First-principles data

TiHfCN (I-4m2) | SCAN | near-Fermi-level density of states (DOS, window half-width ≈ 0.4 eV) 0.273 states/eV per atom
CoCuAl$_2$(010) surface (Cmmm), 14.0 Å slab | MACE-MPA-0 (machine-learned potential) | surface energy γ 1.70 J m⁻²
CaSnF6 (R-3), In substituting for Sn, 1 in 4 | revPBE (remark: doubtful: it includes the strain energy of another functional's geometry) | ΔE$_{sub}$ 2.99 eV
MnSbS$_2$Br(010) surface (C2/m), 3.8 Å slab | DFT-PBEsol | surface energy γ 0.25 J m⁻²